## ErLaPdTe₃ (space group P2₁/m, #11)
r²SCAN+rVV10 results
nearest neighbours (Pd–Te): 2.71 Å
nearest neighbours (Er–Te): 2.92 Å
nearest neighbours (La–Te): 3.17 Å

## Cu₄O₉P₂ (space group Pnma, #62)
r2SCAN results
nearest neighbours (P–O): 1.50 Å
nearest neighbours (Cu–O): 1.85 Å